Calculated properties

| Formula | Space group | System | Theory | Calculated band gap Eg [eV] | expt. |
|---|---|---|---|---|---|
| RhCu₂Zn₄ | I4/mmm, tetragonal | on the lattice of RhPt2Zn4 | sX-LDA | 0.0 | - |
| bixbyite In₂O₃ | Ia3̄, cubic | - | evGW0@PBEsol | 1.9 | band gap = 2.8 eV (cubic, direct) |
| B4 ZnO | - | +2% uniaxial strain along [11-20] | HISS | 3.4 | unstrained ZnO (P63mc): band gap = 3.2 eV (bulk) |
| Mg3HgTe4 | P-43m | at 6 GPa | B1WC | 2.2 | - |